Simulation summary

V12AlSn2Sb [Pmmm] / r²SCAN / vanadium 3d density of states at the Fermi energy per eV per vanadium atom 1.33 / aluminum 3p density of states at the Fermi energy per eV per aluminum atom 0.22 / tin 5s density of states at the Fermi energy per eV per tin atom 0.011 / tin 5p density of states at the Fermi energy per eV per tin atom 0.14 / antimony 5s density of states at the Fermi energy per eV per antimony atom 0.012 / antimony 5p density of states at the Fermi energy per eV per antimony atom 0.079